* ordered In₀.₅Ga₀.₂₅Al₀.₂₅Se (space group C2), +1.5% (001) biaxial strain: HISS calculated lowest direct bandgap 2.472 eV
* ScSbSe₃ (space group P2₁/m): DFT (PBEsol) calculated lowest direct bandgap 0.874 eV
* InGa5AlP7 (space group R3m), on the lattice of InGa5AlAs7: r²SCAN+SOC calculated lowest direct bandgap 1.053 eV
* Na₂TlInBr₄ (space group P2/m), +1.5% [100] uniaxial strain: N12 calculated lowest direct bandgap 2.625 eV